Relaxed structures from a DFT study of Au on Ga's site at the As core of the perfect 60° dislocation in GaAs (F-43m)

They can include metastable forms and reference structures, such as a clean host or a free molecule. Learned potentials proposed many of the starting structures, and made any amorphous part.

The defect in the dipole's cell (As288AuGa287, charge -2), relaxed in r2SCAN:
576
Lattice="18.9511 -19.7375 -0.8986 22.6495 19.7375 0.508 0 0 16.0337" pbc="T T T"
As 24.826 -0.428 -0.226
As 23.019 -3.703 0.015
Ga 18.34 -2.881 -0.001
Ga 25.325 -2.866 0.017
Ga 23.188 -6.167 0.144
As 16.105 -3.757 0.086
As 20.616 -16.869 0.224
Ga 23.011 -16.048 0.176
As 23.218 -13.57 0.231
Ga 25.59 -12.744 0.216
As 25.611 -10.244 0.245
Ga 20.946 -9.459 0.221
As 20.883 -6.995 0.164
As 27.965 -6.908 0.209
Ga 16.277 -6.196 0.223
As 30.34 -3.427 0.191
Ga 16.124 -16.042 0.27
As 16.286 -13.587 0.327
Ga 18.597 -12.751 0.264
As 18.637 -10.292 0.266
Ga 27.959 -9.432 0.267
Ga 30.303 -5.986 0.273
Ga 14.081 -9.484 0.385
As 14.021 -7.063 0.389
Ga 11.646 -3.018 0.414
As 11.14 -0.65 0.378
As 11.795 -10.292 0.512
Ga 32.875 -2.737 0.496
Ga 9.479 -6.363 0.621
As 7.166 -7.048 0.727
As 9.471 -3.985 0.747
As 40.419 -0.444 0.667
As 33.5 -0.316 0.74
Ga 35.913 0.443 0.697
As 36.459 2.864 0.84
Ga 5.186 -2.827 0.877
Ga 1.193 0.438 1.046
Ga 32.141 3.972 1.01
Ga 34.454 7.041 0.962
As 5.736 -0.422 1.055
Ga 8.182 0.399 1.084
As 8.85 2.773 1.127
As 29.905 3.114 1.145
As 32.138 6.36 1.062
As 11.307 5.977 1.238
Ga 27.565 7.079 1.243
Ga 29.82 10.285 1.166
Ga 11.305 3.388 1.301
Ga 13.625 6.905 1.325
As 13.656 9.439 1.273
As 27.527 9.498 1.259
Ga 15.994 10.265 1.349
Ga 25.339 13.598 1.342
Ga 25.446 3.747 1.414
As 18.404 6.151 1.407
As 25.317 6.192 1.354
Ga 20.707 6.982 1.404
As 20.67 9.444 1.377
Ga 22.974 10.284 1.353
As 23.033 12.739 1.381
As 16.063 12.757 1.355
Ga 18.422 13.553 1.398
As 25.515 16.045 1.418
As 14.447 -0.547 1.542
As 16.253 2.831 1.463
As 23.213 2.863 1.505
Ga 18.549 3.683 1.491
As 18.619 16.017 1.46
Ga 20.994 16.861 1.468
Ga 16.672 0.384 1.67
Ga 23.62 0.424 1.734
As 21.366 -0.439 1.752
As 28.275 -0.352 1.775
As 19.525 -3.719 2.026
Ga 21.798 -2.879 1.989
As 26.608 -3.65 2.067
Ga 14.936 -2.926 2.071
Ga 28.952 -2.767 2.124
Ga 30.269 0.908 2.071
Ga 19.522 -16.031 2.226
Ga 22.064 -12.748 2.226
As 22.106 -10.274 2.23
Ga 24.432 -9.437 2.23
As 17.43 -7.018 2.227
As 24.391 -6.96 2.17
Ga 19.708 -6.175 2.16
Ga 26.721 -6.132 2.188
As 17.185 -16.889 2.268
As 19.722 -13.571 2.263
Ga 15.193 -12.735 2.345
As 29.12 -10.323 2.29
Ga 17.497 -9.465 2.274
As 31.477 -6.888 2.307
As 15.21 -10.3 2.374
Ga 12.878 -6.266 2.41
As 12.756 -3.857 2.396
Ga 10.648 -9.52 2.538
Ga 33.852 -6.125 2.454
As 34.013 -3.638 2.507
As 10.62 -7.125 2.596
Ga 36.45 -2.866 2.571
As 36.966 -0.437 2.69
Ga 39.35 0.415 2.68
Ga 6.079 -6.201 2.756
Ga 8.469 -3.094 2.802
Ga 32.571 0.732 2.788
As 6.163 -3.774 2.854
Ga 35.465 3.786 2.865
As 35.548 6.208 2.944
As 2.282 -0.416 3.039
As 33.172 3.087 2.983
As 9.076 -0.741 3.092
Ga 4.673 0.447 3.055
As 5.224 2.87 3.083
Ga 7.711 3.594 3.111
As 7.764 6.104 3.148
Ga 31.002 7.119 3.09
As 30.971 9.518 3.147
Ga 28.762 3.908 3.166
As 28.722 6.315 3.229
Ga 10.139 6.871 3.217
As 12.699 2.696 3.321
As 24.115 9.458 3.349
Ga 12.484 10.311 3.255
Ga 26.397 10.309 3.28
As 26.43 12.742 3.329
Ga 13.156 0.235 3.432
As 26.6 2.918 3.423
Ga 14.998 3.625 3.436
As 14.879 6.115 3.352
As 21.884 6.161 3.413
Ga 17.2 6.962 3.398
Ga 24.162 7.01 3.363
As 17.18 9.442 3.362
Ga 19.507 10.262 3.381
As 19.574 12.728 3.399
Ga 21.904 13.566 3.395
Ga 24.442 16.894 3.436
As 19.769 2.859 3.521
Ga 22.039 3.705 3.493
As 22.103 16.021 3.46
As 17.905 -0.449 3.721
Ga 20.16 0.412 3.714
Ga 27.043 0.501 3.726
As 24.824 -0.43 3.782
As 23.017 -3.702 4.025
Ga 18.341 -2.882 4.008
Ga 25.323 -2.867 4.026
As 16.106 -3.759 4.093
As 20.653 -16.862 4.213
Ga 23.051 -16.037 4.195
As 23.202 -13.565 4.241
Ga 25.574 -12.779 4.248
As 25.612 -10.278 4.239
Ga 20.942 -9.461 4.23
As 20.882 -6.996 4.173
As 27.961 -6.922 4.216
Ga 16.277 -6.197 4.23
Ga 23.186 -6.165 4.156
As 30.338 -3.435 4.199
Ga 16.119 -16.04 4.283
As 16.285 -13.586 4.337
Ga 18.595 -12.747 4.273
As 18.634 -10.29 4.276
Ga 27.959 -9.449 4.276
Ga 30.301 -5.996 4.281
Ga 14.08 -9.484 4.393
As 14.021 -7.063 4.396
Ga 11.654 -3.028 4.426
As 11.154 -0.659 4.405
As 11.794 -10.293 4.518
Ga 32.875 -2.74 4.504
Ga 9.483 -6.376 4.632
As 7.167 -7.05 4.735
As 40.432 -0.44 4.672
As 33.5 -0.318 4.748
Ga 35.912 0.441 4.706
As 9.481 -4 4.757
Ga 5.18 -2.847 4.883
As 36.455 2.864 4.852
Ga 1.212 0.441 5.049
Ga 32.138 3.972 5.018
Ga 34.453 7.041 4.969
As 5.719 -0.435 5.074
Ga 8.157 0.328 5.067
As 32.137 6.36 5.07
As 8.834 2.743 5.157
As 29.902 3.111 5.153
Ga 29.82 10.283 5.174
Ga 11.364 3.43 5.275
As 11.318 5.991 5.254
Ga 13.648 6.909 5.333
Ga 27.565 7.078 5.251
As 13.657 9.438 5.282
As 27.527 9.496 5.268
Ga 25.447 3.747 5.421
As 18.408 6.151 5.416
As 25.317 6.191 5.363
Ga 20.71 6.983 5.412
As 20.672 9.444 5.386
Ga 15.998 10.265 5.357
Ga 22.975 10.284 5.361
As 23.032 12.739 5.39
As 16.064 12.757 5.363
Ga 18.424 13.554 5.406
Ga 25.337 13.594 5.35
As 25.51 16.043 5.428
As 16.271 2.829 5.479
As 23.215 2.863 5.512
Ga 18.563 3.684 5.505
As 18.623 16.018 5.468
Ga 21.001 16.863 5.475
As 14.46 -0.553 5.555
Ga 16.684 0.381 5.681
Ga 23.621 0.424 5.742
As 21.367 -0.437 5.76
As 28.273 -0.357 5.782
As 19.526 -3.72 6.034
Ga 21.797 -2.875 5.997
As 26.606 -3.657 6.073
Ga 14.943 -2.933 6.083
Ga 28.95 -2.772 6.131
Ga 30.267 0.903 6.075
Ga 19.552 -16.031 6.229
Ga 22.059 -12.746 6.25
As 22.104 -10.275 6.238
Ga 24.437 -9.461 6.236
As 17.429 -7.018 6.235
As 24.393 -6.979 6.172
Ga 19.707 -6.176 6.169
Ga 26.72 -6.14 6.196
As 17.206 -16.887 6.267
As 19.722 -13.57 6.271
As 29.12 -10.327 6.304
Ga 17.495 -9.464 6.284
As 31.477 -6.891 6.317
Ga 15.191 -12.733 6.354
As 15.208 -10.299 6.383
Ga 12.881 -6.271 6.421
As 12.762 -3.861 6.409
Ga 10.65 -9.529 6.548
Ga 33.852 -6.126 6.463
As 34.014 -3.639 6.515
As 10.625 -7.135 6.606
Ga 36.453 -2.866 6.579
As 36.971 -0.436 6.696
Ga 39.359 0.417 6.686
Ga 6.081 -6.203 6.764
Ga 8.47 -3.099 6.799
Ga 32.569 0.73 6.796
As 6.164 -3.775 6.863
Ga 35.458 3.788 6.872
As 33.167 3.087 6.992
As 35.546 6.21 6.953
As 9.057 -0.735 7.1
As 2.278 -0.414 7.053
Ga 4.666 0.438 7.082
As 5.213 2.865 7.114
Ga 7.673 3.606 7.144
Ga 31.002 7.117 7.099
Ga 28.762 3.906 7.176
As 7.764 6.105 7.173
As 28.722 6.313 7.237
Ga 10.145 6.872 7.243
As 30.971 9.517 7.156
As 12.681 2.698 7.32
Ga 12.486 10.309 7.267
Ga 26.398 10.309 7.288
As 26.431 12.743 7.338
Ga 13.154 0.229 7.431
As 26.599 2.917 7.432
Ga 14.995 3.627 7.434
As 14.881 6.116 7.364
As 21.886 6.162 7.422
Ga 17.204 6.961 7.407
Ga 24.163 7.01 7.372
As 17.18 9.441 7.371
As 24.116 9.458 7.358
Ga 19.507 10.262 7.39
As 19.574 12.728 7.408
Ga 21.904 13.565 7.404
Ga 24.441 16.893 7.449
As 19.779 2.858 7.532
Ga 22.047 3.706 7.503
As 22.102 16.022 7.469
As 17.91 -0.451 7.732
Ga 20.165 0.412 7.725
Ga 27.044 0.501 7.734
As 24.825 -0.43 7.79
As 23.017 -3.703 8.028
Ga 18.344 -2.884 8.017
Ga 25.323 -2.868 8.033
As 16.11 -3.761 8.105
As 20.653 -16.862 8.229
Ga 23.05 -16.037 8.24
Ga 20.942 -9.46 8.243
As 20.882 -6.996 8.18
As 27.961 -6.923 8.225
Ga 16.278 -6.199 8.241
Ga 23.186 -6.166 8.156
As 30.337 -3.436 8.207
Ga 16.12 -16.04 8.279
As 16.285 -13.586 8.343
As 23.203 -13.565 8.258
Ga 25.575 -12.781 8.287
Ga 18.595 -12.747 8.284
As 18.634 -10.289 8.283
As 25.613 -10.28 8.253
Ga 27.959 -9.45 8.293
Ga 30.3 -5.996 8.29
Ga 14.08 -9.485 8.404
As 14.022 -7.065 8.408
Ga 11.652 -3.025 8.432
As 11.147 -0.652 8.4
As 11.794 -10.292 8.532
Ga 32.873 -2.742 8.512
Ga 9.484 -6.38 8.635
As 7.167 -7.051 8.744
As 40.431 -0.44 8.681
Ga 35.911 0.442 8.71
As 9.481 -4.004 8.755
As 33.499 -0.32 8.755
Ga 5.181 -2.849 8.896
As 36.456 2.864 8.852
Ga 32.138 3.973 9.028
Ga 34.453 7.041 8.98
As 5.715 -0.437 9.094
Ga 8.153 0.327 9.086
Ga 1.211 0.441 9.068
As 8.832 2.74 9.143
As 32.137 6.36 9.08
As 29.902 3.114 9.163
Ga 29.82 10.282 9.183
Ga 11.364 3.431 9.286
As 11.316 5.991 9.274
Ga 13.647 6.91 9.347
Ga 27.566 7.077 9.26
As 13.657 9.438 9.295
As 27.527 9.496 9.276
Ga 25.448 3.746 9.432
As 18.407 6.151 9.426
As 25.317 6.19 9.372
Ga 20.71 6.983 9.421
As 20.672 9.444 9.394
Ga 15.998 10.265 9.366
Ga 22.975 10.284 9.369
As 23.032 12.739 9.399
As 16.064 12.757 9.372
Ga 18.424 13.554 9.415
Ga 25.337 13.594 9.359
As 25.51 16.043 9.438
As 16.27 2.83 9.478
As 23.215 2.862 9.524
Ga 18.563 3.684 9.508
As 18.623 16.018 9.476
Ga 21.001 16.863 9.485
As 14.457 -0.552 9.56
Ga 16.681 0.381 9.686
As 21.369 -0.44 9.77
As 28.275 -0.353 9.791
Ga 23.622 0.423 9.752
As 19.527 -3.72 10.044
Ga 21.8 -2.88 10.005
As 26.607 -3.651 10.081
Ga 14.94 -2.932 10.09
Ga 28.951 -2.767 10.139
Ga 30.268 0.907 10.085
Ga 19.523 -16.03 10.233
As 22.106 -10.274 10.247
Ga 24.433 -9.438 10.242
As 17.43 -7.019 10.246
As 24.391 -6.962 10.173
Ga 19.709 -6.175 10.178
Ga 26.721 -6.133 10.204
As 17.186 -16.889 10.268
As 19.723 -13.57 10.279
Ga 22.066 -12.747 10.274
As 29.12 -10.324 10.317
Ga 17.498 -9.466 10.295
As 31.477 -6.888 10.326
Ga 15.193 -12.735 10.363
As 15.211 -10.3 10.392
Ga 12.879 -6.268 10.428
As 12.758 -3.858 10.416
Ga 33.852 -6.125 10.472
As 34.013 -3.639 10.523
Ga 10.648 -9.52 10.559
As 10.62 -7.125 10.618
Ga 36.45 -2.866 10.586
As 36.965 -0.436 10.703
Ga 39.35 0.415 10.692
Ga 6.078 -6.204 10.773
Ga 8.47 -3.115 10.8
Ga 32.571 0.732 10.803
As 6.162 -3.778 10.874
Ga 35.465 3.786 10.879
As 33.172 3.087 10.998
As 35.548 6.208 10.962
As 9.048 -0.762 11.099
As 2.28 -0.416 11.066
Ga 4.672 0.445 11.111
As 5.223 2.867 11.143
Ga 31.002 7.119 11.108
Ga 7.713 3.591 11.178
Ga 28.763 3.909 11.185
As 7.764 6.101 11.201
As 28.723 6.315 11.247
As 30.971 9.519 11.165
As 12.696 2.702 11.322
Ga 10.138 6.871 11.268
Ga 12.484 10.311 11.28
Ga 26.397 10.308 11.297
As 26.429 12.741 11.346
Ga 13.15 0.237 11.434
As 26.6 2.918 11.442
Ga 14.999 3.628 11.434
As 14.878 6.117 11.376
As 21.884 6.161 11.43
Ga 17.2 6.962 11.416
Ga 24.162 7.009 11.38
As 17.18 9.442 11.38
As 24.115 9.457 11.366
Ga 19.507 10.262 11.398
As 19.574 12.728 11.416
Ga 21.903 13.566 11.413
As 19.769 2.858 11.541
Ga 22.04 3.705 11.512
As 22.102 16.021 11.479
Ga 24.441 16.894 11.461
As 17.904 -0.449 11.741
Ga 20.16 0.411 11.732
Ga 27.045 0.501 11.743
As 24.826 -0.429 11.8
As 23.02 -3.704 12.04
Ga 18.341 -2.882 12.026
Ga 25.325 -2.866 12.042
As 16.106 -3.757 12.114
As 20.616 -16.868 12.22
As 25.611 -10.248 12.246
As 20.884 -6.995 12.19
As 27.965 -6.909 12.231
Ga 16.277 -6.197 12.249
Ga 23.189 -6.168 12.168
As 30.34 -3.427 12.214
Ga 16.124 -16.042 12.293
Ga 23.009 -16.048 12.257
As 23.219 -13.57 12.268
Ga 18.597 -12.751 12.293
Ga 25.594 -12.749 12.323
As 18.637 -10.292 12.293
Ga 20.946 -9.46 12.251
Ga 27.958 -9.432 12.302
Ga 30.303 -5.985 12.298
As 16.286 -13.587 12.352
Ga 14.081 -9.484 12.412
As 14.021 -7.063 12.415
Ga 11.646 -3.02 12.439
As 11.14 -0.651 12.393
As 11.795 -10.291 12.539
Ga 32.875 -2.737 12.52
Ga 9.48 -6.366 12.652
As 40.418 -0.443 12.687
Ga 35.913 0.443 12.72
As 7.166 -7.048 12.753
As 9.472 -3.988 12.777
As 33.501 -0.316 12.763
Ga 5.184 -2.83 12.904
As 36.459 2.864 12.863
Ga 32.141 3.972 13.035
Ga 34.454 7.042 12.988
As 5.732 -0.429 13.114
Ga 1.193 0.439 13.072
Ga 8.187 0.369 13.07
As 32.138 6.36 13.088
As 8.848 2.736 13.157
As 29.905 3.114 13.17
Ga 29.82 10.285 13.192
Ga 11.307 3.396 13.259
As 11.302 5.979 13.29
Ga 27.565 7.079 13.269
As 13.655 9.438 13.304
As 27.527 9.498 13.285
Ga 25.447 3.747 13.44
As 18.404 6.151 13.434
As 25.317 6.191 13.38
Ga 13.625 6.904 13.354
Ga 20.708 6.982 13.429
As 20.67 9.443 13.403
Ga 15.994 10.265 13.374
Ga 22.974 10.284 13.378
As 23.032 12.738 13.407
As 16.063 12.757 13.381
Ga 18.422 13.553 13.423
Ga 25.338 13.596 13.367
As 25.513 16.043 13.448
As 16.254 2.832 13.493
As 23.214 2.863 13.531
Ga 18.55 3.683 13.52
As 18.619 16.017 13.484
Ga 20.995 16.861 13.492
As 14.445 -0.546 13.571
Ga 16.672 0.384 13.694
As 21.367 -0.439 13.778
As 28.275 -0.352 13.8
Ga 23.621 0.424 13.76
Ga 21.799 -2.879 14.014
As 19.526 -3.719 14.052
As 26.608 -3.649 14.091
Ga 14.934 -2.926 14.098
Ga 28.953 -2.766 14.148
Ga 30.269 0.907 14.094
Ga 19.536 -16.036 14.247
As 24.394 -6.966 14.189
Ga 19.709 -6.174 14.186
Ga 26.722 -6.131 14.213
As 17.194 -16.889 14.284
As 19.725 -13.574 14.288
Ga 22.067 -12.749 14.267
As 22.11 -10.274 14.255
As 29.133 -10.298 14.32
Ga 17.498 -9.465 14.302
Ga 24.442 -9.445 14.252
As 17.43 -7.018 14.253
As 31.484 -6.873 14.333
Ga 15.194 -12.735 14.371
As 15.211 -10.3 14.4
Ga 12.878 -6.265 14.436
As 12.754 -3.856 14.423
Ga 33.856 -6.117 14.48
As 34.017 -3.632 14.532
Ga 10.648 -9.521 14.566
As 10.621 -7.125 14.626
Ga 36.452 -2.863 14.596
As 36.967 -0.434 14.714
Ga 39.352 0.416 14.703
Ga 6.08 -6.197 14.782
Ga 8.463 -3.071 14.823
Ga 32.572 0.732 14.812
As 6.163 -3.771 14.882
Ga 35.465 3.787 14.888
As 33.173 3.087 15.007
As 35.549 6.209 14.97
As 9.043 -0.709 15.125
As 2.249 -0.439 15.069
Ga 4.611 0.46 15.099
As 5.141 2.832 15.129
Au 7.537 3.61 15.136
Ga 31.003 7.119 15.116
Ga 28.763 3.908 15.192
As 7.768 6.126 15.195
As 30.971 9.519 15.173
As 12.648 2.709 15.338
As 28.723 6.314 15.255
Ga 10.097 6.898 15.261
Ga 12.487 10.331 15.284
Ga 26.397 10.311 15.305
Ga 13.138 0.254 15.446
As 26.6 2.919 15.449
Ga 14.962 3.623 15.449
As 14.871 6.115 15.38
As 21.884 6.162 15.438
Ga 17.193 6.959 15.423
Ga 24.161 7.011 15.388
As 17.176 9.439 15.387
As 24.116 9.459 15.374
Ga 19.503 10.259 15.406
As 19.569 12.724 15.425
As 26.431 12.744 15.355
Ga 21.898 13.56 15.421
As 19.768 2.858 15.548
Ga 22.039 3.705 15.519
As 22.09 16.012 15.486
Ga 24.423 16.883 15.466
As 17.901 -0.448 15.747
Ga 20.158 0.411 15.74
Ga 27.045 0.502 15.752
